Simulation summary

La4Mg3Rh2 [P2/m]; r²SCAN; minimum La–Rh interatomic distance 2.77 Å; minimum Mg–Rh interatomic distance 3.05 Å